Simulation summary

Calculations on Cd2 Ge1 O6 Sn1 (R3) (+0.8% biaxial strain in the (0001) plane) with LDA yield an average electron effective mass of 0.14 m₀.

Calculations on tin sulfide (SnS2) (I-42d) with LDA yield a volume of 25.0 Å^3/atom.